Simulation summary

With rev-vdW-DF2 on r2SCAN+rVV10 geometries, we obtain for one CO molecule in non-crystalline SiCN hydrogenated to 21 at.% H (cell formula Si46N32C26H28) (bottleneck in one cell, ring of 9 Si + 4 C + 5 N, center 1.4 Å from the closest atom of the pristine glass, closest contact d(O–H) = 1.93 Å) (remark: not checked against measurements; the glass is a bond-switching model; for the intact gas, which may also react with the glass) a barrier to permeation (highest point of the easiest path through the glass, relative to the free gas) of 2.27 eV and a barrier to diffusion (highest point of the easiest path through the glass, relative to the lowest site) of 2.08 eV.

Calculations on gaseous Te(OMe) (name: methoxotellurium) with ωB97M-V//ωB97X-D3(BJ) yield a Te 5p share of the extra electron's orbital in the relaxed anion of 89 %, a O 2p share of the extra electron's orbital in the relaxed anion of 9 % and a root-mean-square radius of the extra electron's orbital in the relaxed anion of 1.8 Å.

Calculations on (cyclopentadienyl)trimethoxohafnium adsorbed on a full inhibitor layer of (dimethylamino)trimethylsilane (bound by SiMe3(NMe2) → SiC5H14N* + ½ H2; 1.9 per nm²), less one molecule per cell, on clean Ru(0001) surface (surface cell area 1.57 nm²) with transition-state theory on rev-vdW-DF2//r2SCAN+rVV10 (remark: not checked against measurements; with estimated vibrations) yield a Arrhenius activation energy of molecular desorption (250 °C) of 1.93 eV, a log10 of the rate constant of molecular desorption in s⁻¹ (150 °C) of 0.0, a log10 of the rate constant of molecular desorption in s⁻¹ (250 °C) of 4.5 and a log10 of the rate constant of molecular desorption in s⁻¹ (350 °C) of 7.4.

With CCSD(T)//ωB97X-D3(BJ), we obtain for the gas-phase dissociative ionization e⁻ + InMe(PH3) → In(PH3) + CH3⁺ + 2 e⁻ (remark: not checked against measurements) a thermochemical threshold energy at 0 K of 12.10 eV.